{"compound": "S1 Se2 Te5 Zn8", "space_group": "Pmm2, No. 25", "method": "DFT-PBEsol", "electron effective mass [m_0]": 0.09}
{"compound": "As2 Bi1 Cs1 Mg3 Zn1", "space_group": "Pmm2, No. 25", "method": "TPSS", "remark": "doubtful", "electron effective mass [m_0]": 0.34}
{"compound": "Al2 Fe2 Ir2 Ti1 Zr1", "space_group": "P-4m2, No. 115", "method": "DFT-r2SCAN", "remark": "doubtful", "electron effective mass [m_0]": 0.38}
{"compound": "C10H6O6", "space_group": "C2/c, No. 15", "system": "6 GPa", "method": "r²SCAN+D3(BJ)", "electron effective mass [m_0]": 1.90}
{"compound": "C8H7NSe2", "space_group": "P21, No. 4", "method": "r²SCAN+D4", "electron effective mass [m_0]": 8.11}
{"compound": "monoclinic Ga2S3", "space_group": "Cc", "method": "GLLB-SC", "electron effective mass [m_0]": 0.30}
{"compound": "AlO (aluminum(II) oxide)", "space_group": "Imm2, No. 44", "system": "(010) plane strained biaxially by -1%", "method": "DFT-HSE06", "remark": "doubtful", "electron effective mass [m_0]": 0.66}
{"compound": "C12H14N4O6Zn", "space_group": "P-1", "method": "r²SCAN+D3(BJ)", "electron effective mass [m_0]": 1.77}
{"compound": "Hf1 La1 Nb1 O6", "space_group": "P312, No. 149", "method": "DFT-PBEsol", "electron effective mass [m_0]": 1.59}
{"compound": "Ag2 Ba1 O3 Se1 Si1", "space_group": "Cmm2, No. 35", "system": "(100) plane strained biaxially by -2%", "method": "DFT-r2SCAN", "electron effective mass [m_0]": 0.33}
{"compound": "α-TeO2", "space_group": "P41212", "system": "+3% biaxial strain in the (001) plane", "method": "SCAN+rVV10", "electron effective mass [m_0]": 0.88}
{"compound": "anti-Ruddlesden–Popper Ca4As2O", "system": "(100) plane strained biaxially by +0.75%", "method": "vdW-DF-cx", "electron effective mass [m_0]": 0.27}
{"compound": "K1 Rb1 S1 Zn1", "space_group": "F-43m, No. 216", "method": "DFT-PBEsol", "electron effective mass [m_0]": 0.40}
{"compound": "InGaS3", "space_group": "P61", "system": "at 3 GPa", "method": "DFT-PBEsol", "electron effective mass [m_0]": 0.21}
{"compound": "Ge1 N1 O2 Sc1", "space_group": "Imma, No. 74", "system": "lattice fixed to that of ScTiNO2", "method": "DFT-r2SCAN", "electron effective mass [m_0]": 0.93}
{"compound": "AlBN2", "space_group": "Pmm2", "method": "DFT (LDA)", "electron effective mass [m_0]": 0.51}
{"compound": "MgGeO3 (magnesium metagermanate)", "space_group": "P21/m, No. 11", "method": "DFT-r2SCAN", "electron effective mass [m_0]": 0.39}
{"compound": "Au1 Rh1 S2", "space_group": "P63/mmc, No. 194", "method": "DFT-PBEsol", "electron effective mass [m_0]": 0.34}
{"compound": "F1 Na1 O2 Se1", "space_group": "P21/m, No. 11", "method": "DFT-PBEsol", "electron effective mass [m_0]": 1.67}
{"compound": "R-phase BFO", "method": "HISS", "electron effective mass [m_0]": 1.64}
{"compound": "C8H14O4", "space_group": "P1, No. 1", "system": "ε_biax = +1% in the (010) plane, all other strains zero", "method": "rVV10", "remark": "doubtful", "electron effective mass [m_0]": 6.91}
{"compound": "Mg2 Pb3 S5", "space_group": "C2/m, No. 12", "system": "lattice fixed to that of Pb3Cd2S5", "method": "DFT-PBEsol", "electron effective mass [m_0]": 0.24}
{"compound": "C2F6Hg2O6S2", "space_group": "P-1", "system": "at 1.5 GPa", "method": "r²SCAN+D4", "remark": "doubtful", "electron effective mass [m_0]": 6.16}
{"compound": "Cs1 P2 Tl1 Zn2", "space_group": "P-3m1, No. 164", "method": "MS-B86bl", "electron effective mass [m_0]": 0.31}